First-principles data

hydroxylated m-HfO2(-111) surface (OH coverage: 2.3 nm⁻² terminal, 2.3 nm⁻² bridging), band of the skeletal bend at C bonded to two C and N (mixed with the skeletal bend at CH bonded to two C; the 2nd highest in wavenumber of 3 such; one mode per cell) at the reacting site after the step OH* + aniline → NHPh* + H2O, cell area 1.3 nm² by r²SCAN+rVV10 (remark: not checked against measurements; the product may have lower forms) → IR band intensity per simulation cell (electric field along the surface normal) 9.5 km/mol
CdMg3Te4 (No. 215), interstitial Ta atom, atomically ordered alloy by DFT-HSE06 (remark: a lower state may be missing; this method missed its lab check) → lowest stable charge state -1 e
SiH3SiH2 on Si-terminated Mo3Si(110) with 14.8 F atoms per nm² preadsorbed, surface cell area 1.35 nm² by optB88-vdW//rev-vdW-DF2 (remark: the same calculation in rev-vdW-DF2 missed its lab check on clean surfaces; the surface itself rearranges; the layer rearranges into a higher form than its reference, and a lower one may exist; the layer has a lower arrangement that the search missed; may include a further rebuilding of the surface) → reaction energy of formation from gaseous SiH4 and gaseous H2 -0.22 eV
product complex of the gas-phase ligand exchange Rh(hfac)(CO)2 + BH3 → RhH(CO)2 + BH2OC(CF3)(CHC(CF3)(O)), singlet; hfac: hexafluoroacetylacetonate by ωB97X-D3(BJ) → separation of the boron and oxygen atoms between which the reaction forms a bond 1.53 Å, Mayer bond order of the B–O bond formed in the reaction 1.52